HSE06 hybrid DFT predicts that Cd3Zn2Se2Te3 (R3m) (+6.75% [1-100]/[0001] shear strain) has a computed smallest direct gap of 1.183 eV. r2SCAN meta-GGA predicts that Nb3Cu4 (I4/mmm) has an electronic DOS in a window of about ±0.2 eV centered on the Fermi energy of 0.643 states/eV per atom. r²SCAN+D3(BJ) predicts that silver gold sulfide (AgAuS) (P21/m) has a mean atomic volume of 21.9 Å^3/atom. r2SCAN meta-GGA gives HgZn6S7 (R3m) a hole effective mass m_h* harmonically averaged over directions of 0.600 m0. GGA-PBEsol gives beryllium arsenide (BeAs2) (C2/c) a mean atomic volume of 18.8 Å^3/atom. HSE06 hybrid DFT predicts that intermetallic FeCo9Pt2 (P3m1) (+3% (11-20) biaxial strain, out-of-plane dimension fixed) has a computed band gap of 0.00 eV. GGA-PBEsol gives Fe2MnNi4 (Imm2) (remark: doubtful) a ρ_calc of 9.011 g/cm³, a mean nearest-neighbor separation of 2.449 Å, a length of lattice vector a of 2.456 Å, a b-axis length of 3.504 Å, a c-axis length of 17.19 Å and an average distance from the Mn site to its 12 nearest neighbors of 2.462 Å. HSE06 hybrid DFT gives Cd4Hg2SeTe5 (Cm) a computed smallest direct gap of 0.816 eV.